With PET-OMat-S (machine-learned potential), we obtain for La₄PdAg₃ (110) (space group P4/mmm) (7.9 Å film) a surface energy σ of 0.6 J/m^2.

With r2SCAN+D3(BJ)-ATM, we obtain for CuBO₂ (110) (space group I4̄2d) (12.2 Å film) a CBM depth below vacuum of 3.5 eV.

Calculations on the (110) surface of Fe3Co3Pt2Ni2 (space group P4mm) (7.9 Å film) with PBEsol yield an avg. NN distance rNN of 2.407 Å, a z_max − z_min of the slab's atomic positions of 6.217 Å and a minimum nearest-neighbour distance of 2.312 Å.

With r²SCAN, we obtain for LiAlSi₂O₆ (space group C2/c) a ΔHf of -3.0 eV atom⁻¹. As measured, it has a formation enthalpy of -729.4 kcal/mol, or -3.163 eV/atom (α-spodumene).